DFT results

rock-salt LiCl in Fm-3m, +2% biaxial strain in the (111) plane / PBE / total energy per atom referenced to zero strain: 3.003 meV/atom / mean in-plane stress σ_∥ (positive = tensile): 1.350 GPa
In₂GaAlN₄ in Cm, +2.4% biaxial strain in the (001) plane / GFN1-xTB (tight binding) / total energy per atom referenced to zero strain: 7.145 meV/atom / mean in-plane stress σ_∥ (positive = tensile): 3.152 GPa
hawleyite (cadmium sulfide), -1.5% uniaxial strain along [001] / PBEsol+D3(BJ) / total energy per atom referenced to zero strain: 0.428 meV/atom / σ_uniaxial (tensile > 0): -0.368 GPa
magnesium cobaltite in Pmmn, -3.6% biaxial strain in the (100) plane, other dimensions held / PET-OMAD-S (machine-learned potential) / total energy per atom referenced to zero strain: 33.45 meV/atom / mean in-plane stress σ_∥ (positive = tensile): -17.04 GPa
lithium hexafluoroaurate in R3̄, +1.6% biaxial strain in the (0001) plane / LDA / total energy per atom referenced to zero strain: 1.125 meV/atom / mean in-plane stress σ_∥ (positive = tensile): 1.045 GPa
ordered CuS₀.₅Se₀.₅ in P3m1, -2.25% biaxial strain in the (0001) plane / SevenNet-0 (machine-learned potential) / total energy per atom referenced to zero strain: 6.772 meV/atom / mean in-plane stress σ_∥ (positive = tensile): -2.422 GPa
R8 Si in R-3, -2% biaxial strain in the (0001) plane / r2SCAN / total energy per atom referenced to zero strain: 10.02 meV/atom / mean in-plane stress σ_∥ (positive = tensile): -4.490 GPa
SnSiO4 in Cmmm, +1.5% biaxial strain in the (010) plane / PET-MAD-S 1.6 (machine-learned potential) / total energy per atom referenced to zero strain: 10.24 meV/atom / mean in-plane stress σ_∥ (positive = tensile): 10.77 GPa
ordered Hf₀.₂₅Zr₀.₇₅O₂ in P4̄m2, +1.6% uniaxial strain along [110] / PBE / total energy per atom referenced to zero strain: 3.450 meV/atom / σ_uniaxial (tensile > 0): 6.200 GPa
ordered W₀.₃₇₅Mo₀.₆₂₅ in C2, +2.4% biaxial strain in the (001) plane / EAM (force field) / total energy per atom referenced to zero strain: 26.95 meV/atom / mean in-plane stress σ_∥ (positive = tensile): 11.08 GPa
ordered Ga₀.₇₅Al₀.₂₅N in P3m1, +1.2% shear strain between [0001] and [1-100] / CHGNet 0.3.0 (machine-learned potential) / total energy per atom referenced to zero strain: 0.341 meV/atom / shear component of the stress tensor: 0.750 GPa
Si₂CN₄ in Aea2, -2.4% biaxial strain in the (001) plane / PBEsol / total energy per atom referenced to zero strain: 16.07 meV/atom / mean in-plane stress σ_∥ (positive = tensile): -6.228 GPa